DFT results

| compound | symmetry | case | method | remark | result |
|---|---|---|---|---|---|
| In2Cu3SnSb3 | Cm, No. 8 | +3% uniaxial strain along [010] | PET-MAD-S 1.6 (machine-learned potential) | - | E_strain 1.004 meV per atom; applied uniaxial stress (σ > 0 for tension) 0.358 GPa |
| rutile GeO2 | - | +0.5% uniaxial strain along [100] | PET-OMat-S (machine-learned potential) | - | E_strain 0.081 meV per atom; applied uniaxial stress (σ > 0 for tension) 0.675 GPa |
| Ti4CN3 | Cmmm | -0.8% uniaxial strain along [010] | GFN1-xTB (tight binding) | - | E_strain 0.502 meV per atom; applied uniaxial stress (σ > 0 for tension) -2.385 GPa |
| AlB2-type CrB2 | - | +2% biaxial strain in the (0001) plane, other dimensions held | MACE-MPA-0 (machine-learned potential) | - | E_strain 13.42 meV per atom; average in-plane stress (tensile positive) 13.87 GPa |
| La2Cu2AlGa5 | Amm2 | +2.4% uniaxial strain along [001] | PET-OMat-S (machine-learned potential) | - | E_strain 2.236 meV per atom; applied uniaxial stress (σ > 0 for tension) 1.551 GPa |
| Pb3SSe2 | P-3m1, No. 164 | -0.75% biaxial strain in the (0001) plane | LDA | - | E_strain 0.815 meV per atom; average in-plane stress (tensile positive) -0.670 GPa |
| Rb2TiBrCl5 | I4mm, No. 107 | +1.5% uniaxial strain along [110] | r²SCAN | - | E_strain 0.188 meV per atom; applied uniaxial stress (σ > 0 for tension) 0.225 GPa |
| ordered In0.5Ga0.5P0.75Sb0.25 | Cm, No. 8 | +1.5% biaxial strain in the (010) plane | GFN1-xTB (tight binding) | - | E_strain 4.279 meV per atom; average in-plane stress (tensile positive) 1.809 GPa |
| PuIn2 | Cmmm, No. 65 | +1.5% biaxial strain in the (100) plane | PET-OMat-S (machine-learned potential) | not the ground state | E_strain 2.240 meV per atom; average in-plane stress (tensile positive) 0.913 GPa |
| SrLaCuS3 | Cmcm, No. 63 | -0.8% uniaxial strain along [010] | PBEsol | - | E_strain 0.262 meV per atom; applied uniaxial stress (σ > 0 for tension) -0.399 GPa |
| C6H5I2N | P212121 | -1% biaxial strain in the (010) plane | CHGNet 0.3.0+D3(BJ) (machine-learned potential) | - | E_strain 0.095 meV per atom; average in-plane stress (tensile positive) -0.104 GPa |
| Si5Ge6C | P3m1, No. 156 | +1.5% uniaxial strain along [0001] | GFN1-xTB (tight binding) | - | E_strain 1.947 meV per atom; applied uniaxial stress (σ > 0 for tension) 1.920 GPa |
| TiSe2 | P63mc, No. 186 | +0.8% biaxial strain in the (0001) plane | rev-vdW-DF2 | - | E_strain 0.770 meV per atom; average in-plane stress (tensile positive) 0.899 GPa |
| Co3Ga | Pm-3m, No. 221 | -2% biaxial strain in the (001) plane | SevenNet-l3i5 (machine-learned potential) | - | E_strain 3.404 meV per atom; average in-plane stress (tensile positive) -2.638 GPa |
| antiperovskite Sr3SnO | Pm-3m, No. 221 | -2% biaxial strain in the (001) plane | LDA | - | E_strain 8.135 meV per atom; average in-plane stress (tensile positive) -2.711 GPa |
| Bi2TeO6 | Cmce, No. 64 | -3% biaxial strain in the (100) plane | GAM | - | E_strain 19.17 meV per atom; average in-plane stress (tensile positive) -7.091 GPa |
| LaFe4Al8 | I4/mmm | -2.25% biaxial strain in the (001) plane, other dimensions held | PBEsol | - | E_strain 16.09 meV per atom; average in-plane stress (tensile positive) -7.970 GPa |
| TiVN2 | R-3m | -2.4% uniaxial strain along [11-20] | GFN1-xTB (tight binding) | - | E_strain 3.252 meV per atom; applied uniaxial stress (σ > 0 for tension) -6.145 GPa |
| Rh6CuNiAl4 | I4/mmm, No. 139 | -1.2% biaxial strain in the (001) plane | PET-OMat-S (machine-learned potential) | - | E_strain 3.330 meV per atom; average in-plane stress (tensile positive) -3.314 GPa |
| 3R-MoSe2 | - | +1% uniaxial strain along [0001] | PET-OMat-S+D3(BJ) (machine-learned potential) | - | E_strain 0.289 meV per atom; applied uniaxial stress (σ > 0 for tension) 0.462 GPa |
| Pb5SnSe6 | P-3m1, No. 164 | +3% uniaxial strain along [0001], other dimensions held | r²SCAN | - | E_strain 6.013 meV per atom; applied uniaxial stress (σ > 0 for tension) 2.225 GPa |
| Pt7Pb | Fm-3m, No. 225 | +1% biaxial strain in the (110) plane | r²SCAN | - | E_strain 2.203 meV per atom; average in-plane stress (tensile positive) 2.381 GPa |
| Y3TaO7 | Cmcm, No. 63 | -2% biaxial strain in the (010) plane | PET-OMat-S (machine-learned potential) | - | E_strain 10.75 meV per atom; average in-plane stress (tensile positive) -6.581 GPa |
| MoNi4 | I4/m | -1% biaxial strain in the (110) plane | PET-OMAD-S (machine-learned potential) | - | E_strain 2.434 meV per atom; average in-plane stress (tensile positive) -3.495 GPa |